{"formula": "InP", "sg": "F-43m", "case": "recoiling In atom, bonded to 4 P, 144-atom cell at 0 K, kicked along [-1 -0.72 0.65], 11° from pointing at a bonded neighbour, on a line that passes 0.5 Å from the P atom 2.5 Å ahead, one trajectory after a recoil of 17.2 eV", "xc": "r2SCAN molecular dynamics", "PKA displacement magnitude Δr(t = 7.21 fs) [Å]": 0.38, "PKA displacement magnitude Δr(t = 11.57 fs) [Å]": 0.61, "PKA displacement magnitude Δr(t = 16.29 fs) [Å]": 0.83, "PKA displacement magnitude Δr(t = 23.48 fs) [Å]": 1.10, "PKA displacement magnitude Δr(t = 33.38 fs) [Å]": 1.38, "PKA displacement magnitude Δr(t = 50.12 fs) [Å]": 1.80}